## a-InGaZnO$_4$ obtained at a quenching rate of 270 K ps⁻¹, O atom (bonded to 2 In and 2 Zn; 3.65 Å from the defect) at interstitial H (charge +1; as a hydroxyl; nearest metals Ga at 2.5 Å, In at 2.7 Å, Zn at 3.0 Å, In at 3.2 Å and Ga at 3.6 Å)
LAK on r2SCAN geometries results
remark: such values missed their lab check; a learned potential made the glass; the sign means little, as η is near 1
NQCC C_Q for ¹⁷O: 1.70 MHz

## amorphous InZnO_x (In/Zn = 1/1), O atom (bonded to 2 In and 2 Zn; 2.78 Å from the defect) at an O vacancy holding one H (charge +1; as H on metal; the missing O was bonded to 1 In and 3 Zn; nearest metals Zn at 1.9 Å, Zn at 2.0 Å, Zn at 2.2 Å, In at 2.4 Å and Zn at 3.0 Å)
r²SCAN results
remark: not checked against measurements; a learned potential made the glass; without the cell's charged background, about 0.2 eV higher per unit of positive charge; with the core hole its sign may differ
initial-state O 1s core-level binding energy shift relative to the O average in the defect-free film: 0.15 eV
change in the atom's initial-state O 1s binding energy on introducing the defect: 0.20 eV

## SiF$_2$ adsorbed on Si-terminated PtSi(011) (axes b < a < c)
rev-vdW-DF2 results
minimum adsorbate–surface Si–Pt distance: 2.44 Å
shortest adsorbate-surface Si-Si bond length: 2.45 Å
F–Si bond length in the adsorbate: 1.61 Å

## Cl/Si(001)-(2×1) surface, reaction AsH3(g) + Cl* → AsH2* + HCl(g) (exchange with a surface group; the two bonds swap partners) at a surface Ge atom next to Si, 2.36 nm² cell
transition-state theory on RPBE//r2SCAN+rVV10 results
remark: not checked against measurements
lg(r/s⁻¹) per vacant site for reaction from the gas phase at 400 °C and 1 Torr: -10.2
lg(r/s⁻¹) per vacant site for reaction from the gas phase at 600 °C and 1 Torr: -7.2
lg(r/s⁻¹) per vacant site for reaction from the gas phase at 800 °C and 1 Torr: -5.3
lg(r/s⁻¹) per vacant site for reaction from the gas phase at 1000 °C and 1 Torr: -3.9

## hydroxylated (0001) surface of wurtzite ZnO with 5.6 bridging OH groups per nm², N atom (bonded to 2 H and C, and to Zn of the surface; donating 2 H bonds to O) of intact adsorbed aniline, coverage 0.92 per nm²
PBEsol ΔSCF on r2SCAN+rVV10 geometries results
remark: not checked against measurements; the slab has an unscreened polarization field; a bond of the surface opens
N 1s CLS vs. N bonded to 2 H and C in gaseous benzenamine: -2.22 eV

## bare Cu(111), reaction [C2F3O2]* + HfCp(NMe2)3 → NMe2* + [C2F3O2]Hf(C5H5)(NMe2)2* (HfCp(NMe2)3 = (cyclopentadienyl)tris(dimethylamido)hafnium) at a full inhibitor layer of CF3COOH (bound by CF3COOH → C2O2F3* + ½ H2; 6.1 per nm²), less one molecule per cell,, 1.48 nm² cell
r2SCAN+rVV10 results
remark: not checked against measurements
ΔE, separated reactants → adsorbed products: -1.38 eV

## wurtzite Al0.83Sc0.17N with Lu on 8.33% of the cation sites, stress-free, one quasi-random Al36Sc8Lu4N48 cell, lowest unconstrained path found for polarization reversal in 48 formula units
LDA results
remark: not checked against measurements
ΔE$_{sw}$ (switching barrier): 66.4 meV per formula unit

## monoclinic Hf$_{0.5}$Zr$_{0.5}$O$_2$ (P21/c) (111) surface, bare, lowest termination found
r2SCAN+rVV10 results
remark: not checked against measurements
surface energy: 1.64 J/m²

## α-cristobalite SiO2(101) with 4.9 Si-CH3 per nm², band of the antisymmetric C-H stretch of CH3 bonded to Si (16 modes per cell), 1.6 nm² cell
rev-vdW-DF2 results
⟨d⟩ of the stretching bonds: 1.101 Å

## (001)-oriented polar orthorhombic HfO$_2$ (space group Pca2_1) between short-circuited molybdenum-terminated MoN(0001) electrodes, 8 cation planes thick, NiAs-type MoN strained to fit the film, abrupt single-domain model, polarization counted from cubic fluorite
TASK on r2SCAN+rVV10 geometries results
remark: the same calculation in r2SCAN+rVV10 missed its lab check; the electrode is strained by up to 5.7%; includes any change in the interface's bonding
change in the interfacial barrier E$_C$ − E$_F$ on ferroelectric switching (P away from minus toward the electrode): -0.48 eV

## NBN(ads) on Rh(211)
rev-vdW-DF2 results
adsorbate net charge from Bader charge analysis: -0.95 e
work function change upon adsorption at one adsorbate per 1.07 nm²: 0.17 eV
highest harmonic vibrational frequency of the adsorbate: 1227 cm^-1

## beta-trisilicon tetranitride, $\mathrm{Ga_{Si}}$ center, in its lowest form at each charge
HSE06 results
remark: the supercell may bias an open shell's anisotropy; not checked against measurements
lowest principal value of the force dipole tensor at defect charge q = 0 (positive when it dilates the crystal): 7.7 eV
intermediate principal elastic dipole component, charge 0 (sign convention: positive = expansive): 10.5 eV
P$_1$ in the 0 charge state (elastic dipole principal values ordered P$_1$ ≥ P$_2$ ≥ P$_3$, positive for dilatation of the crystal): 14.5 eV

## planar-constrained hexagonal h-AlN with 8.33% of the cations replaced by Nd, stress-free, one quasi-random Al44Nd4N48 cell
r²SCAN results
remark: not checked against measurements
energy relative to the wurtzite phase: 269.0 meV per formula unit

## the reaction CH2ICHO* → CH2ICH* + O* on Ru(0001)
optB88-vdW//rev-vdW-DF2 results
remark: not checked against measurements
reaction energy relative to isolated adsorbed species, without coadsorbate interactions: -0.94 eV

## reaction 5 Al3Sc(s) + Al(CH3CH(CH2)CH3)3(g) → 4 Al4C3(s) + 5 ScH2(s) + 17/2 H2(g)
optB88-vdW//rev-vdW-DF2 results
remark: this method missed its lab check, putting depositions too far uphill
reaction energy (electronic): -4.45 eV
reaction free energy at 200 °C with each gas at 1 bar: -10.36 eV
reaction free energy at 300 °C with each gas at 1 bar: -10.99 eV
reaction free energy at 400 °C with each gas at 1 bar: -11.64 eV

## pyridine adsorbed on bare Mo(110), coverage 0.89 per nm², intact
vdW-DF2 results
shortest N-Mo bond length between adsorbate and surface: 2.18 Å

## pristine Ta(110), C atom (in C8H10O2Ru; bonded to 3 H and C; one of 2 alike) of the adsorbed product of the step Ru(dmbd)(CO)3 → Ru(dmbd)(CO)2* + CO* (dmbd = 2,3-dimethylbutadiene), coverage 0.81 per nm²
r2SCAN+rVV10 results
remark: the product may have lower forms
shortest C–H bond length: 1.09 Å
maximum bond distance r$_{max}$(C–H): 1.10 Å
carbon–carbon bond length: 1.50 Å
height above the topmost non-hydrogen atom of the adsorbate-free surface: 4.4 Å

## Si(100)-(2×1), with one OH and one H on each dimer, and every OH on the same side of the row
r2SCAN ΔSCF on r2SCAN+rVV10 geometries results
silicon 2p3/2 ionisation energy (interior line, approx. 6 Å below the surface, relative to vacuum, calibrated against a single measured line): 103.57 eV

## reaction Ti(CH3)(Cp)* → Ti(CH3)* + (Cp)* on Si-terminated C54-TiSi2(111)
rev-vdW-DF2 results
remark: this method missed its lab check
activation energy (E$_a$) relative to the adsorbed reactant state: 1.47 eV

## aqueous Si–Si hydrolysis of the silicon model cluster Si(OH)$_3$–SiH$_3$, 3 further explicit waters, in pure water, associative path
r2SCAN-D4/SMD//B3LYP-D4 results
remark: this method missed its lab check; the change with temperature is unreliable
log10 of the per-bond transition state theory rate in s⁻¹ at 80 °C in pure H2O: -1.9
log10 of the per-bond transition state theory rate in s⁻¹ at 160 °C in pure H2O: -0.8

## gas-phase ion-pair formation e⁻ + SiMe(NH2)2 → Si(NH2)2⁺ + CH3⁻ + e⁻
ωB97M-V//ωB97X-D3(BJ) results
remark: not checked against measurements
minimum energy thermochemically required for the reaction at 0 K: 9.75 eV

## polar orthorhombic (Pca21) HfO2 with Sr on 3.12% of the cation sites and compensating vacancies on 1.56% of the O sites, (001) film at -3% biaxial strain, one quasi-random Hf31SrO63 cell, uniform polarization reversal through the tetragonal structure
r2SCAN+rVV10 results
saddle-point volume per cation site: 32.01 Å3
theoretical electronic band gap (at the transition state): 4.5 eV

## W(110) at a terrace loading of 0.9 Cl/nm², etch step *WCl4 + *Cl → WCl5(g) (the W is an adatom, and takes Cl from the terrace), 1.13 nm² cell
rev-vdW-DF2//r2SCAN+rVV10 results
remark: not checked against measurements; its electronic state is in doubt; the open-shell product is less sure
energy cost of releasing the gaseous product from its lowest adsorbed form found: 5.65 eV

## amorphous Al$_2$O$_3$ on the (-201) surface of β-Ga$_2$O$_3$, O atom (bonded to 3 Al at 1.74 to 1.93 Å; 2.8 Å from the defect's centre; 3.5 Å into the amorphous Al2O3 from the interface) at an O vacancy (charge 0; 5.4 Å into the amorphous Al2O3 from the interface) in a stack
PBEsol ΔSCF on HSE06 geometries results
remark: atoms' shifts narrowly missed their lab check; one small model of the interface; the glass has partly ordered; includes this model's interface dipole
core-level O 1s binding-energy shift (relative to the mean line inside the β-Ga2O3 without the defect): -0.27 eV
initial-state part of the O 1s shift (relative to the mean line inside the β-Ga2O3 without the defect): -1.14 eV
final-state (screening) part of the O 1s shift (relative to the mean line inside the β-Ga2O3 without the defect): 0.87 eV

## gaseous GaCl2(Me-amd), name: dichloro(N,N'-dimethylacetamidinato)gallium
ωB97X-D3(BJ) results
Hirshfeld charge of the gallium atom: 0.47 e
q$_{Hirshfeld}$ per Cl atom: -0.25 e
Hirshfeld charge on the N,N'-dimethylacetamidinato ligand: 0.03 e

## H interstitial in an amorphous In-Zn mixed oxide (In:Zn = 2:1 by moles of metal)
DD-PBE0 results
remark: a learned potential made the glass; not checked against measurements; some of its traps are shallow in r2SCAN, and may ionise in a larger cell
standard deviation over samples of the +1/-1 transition level, between each charge's most stable site: 0.13 eV

## amorphous InZnO_x (In/Zn = 5/1), O atom (bonded to 3 In and 1 Zn; 2.83 Å from the defect) at an O vacancy (charge +2; the missing O was bonded to 4 In; nearest metals In at 2.3 Å, In at 2.5 Å, In at 2.6 Å, In at 2.7 Å and Zn at 3.2 Å)
r²SCAN results
remark: such values missed their lab check; a learned potential made the glass; the sign means little, as η is near 1
NQCC C_Q for ¹⁷O: 2.77 MHz
EFG asymmetry parameter η: 0.97

## NiSi (Pnma), MnP-type structure, axes b < a < c, in tension along [011], other stresses relaxed
r²SCAN results
remark: the structure may change to another form before the highest stress; not well converged with the k-mesh, so an early peak may not be real
tensile Cauchy stress σ at a strain of 8.8%: 9.74 GPa
tensile Cauchy stress σ at a strain of 9.4%: 9.67 GPa
tensile Cauchy stress σ at a strain of 10%: 9.74 GPa
tensile Cauchy stress σ at a strain of 11.2%: 10.1 GPa
tensile Cauchy stress σ at a strain of 11.9%: 10.4 GPa
tensile Cauchy stress σ at a strain of 12.5%: 11.0 GPa

## TiN(001)/monoclinic HfO$_2$(010)/TiN(001) capacitor with excess oxygen (3.7 atoms/nm²), O atom (bonded to 1 Si at 1.67 Å and 2 Hf at 2.11 to 2.28 Å; bonded to the added Si; 2.0 Å into the monoclinic HfO2(010) from the electrode's outer plane) at Si on Ti's site (0.4 Å outside the electrode's outer plane) in a stack
r2SCAN ΔSCF results
remark: atoms' shifts narrowly missed their lab check; one small model of the interface; the shift's zero is unsure by a few tenths of an eV
binding-energy shift of the O 1s photoelectron line from its mean position in defect-free m-HfO$_2$(010) at 3–5.5 Å from the metal: 0.62 eV

## amorphous Al2O3 with 7.2 OH per nm², intact adsorbed HCOOH, coverage 0.90 per nm²
r2SCAN on r2SCAN+rVV10 geometries results
remark: one small patch, and a learned potential made the glass; the surface is metastable, as it has a lower form; at best metastable, as a reacted form is lower
adsorption-induced vacuum level shift ΔE$_{vac}$ (relative to the surface without adsorbate): -0.38 eV

## a 4-layer stack of H-MoTe2 in AbA BaB AbA BaB stacking, sites lettered from the bottom, anions in capitals
LDA results
remark: not checked against measurements
theoretical electronic band gap: 0.7 eV

## substrate-free film of 6 cation layers cut parallel to (0001) from a wurtzite-type AlN crystal (P63mc), 2×2 cell, with 2 × (NH2⁻ added on the positive face and H⁺ added on the negative face) per 33 Å² cell
r2SCAN on r2SCAN+rVV10 geometries results
remark: not checked against measurements; unsure, as the film's gap is nearly or fully closed in r2SCAN+rVV10; includes the effect of the field from its faces' net charge
surface excess energy per unit area relative to the parent crystal and gaseous NH$_3$ at 0 K, averaged over both sides: 1.319 J/m2
relative energy (bulk P63mc wurtzite plus free NH$_3$ at 0 K set to zero): 228.6 meV per cation
ΔE$_{rxn}$ per pair of charges added to the faces (clean-slab reference, NH$_3$ consumed, exothermic if negative): -5.225 eV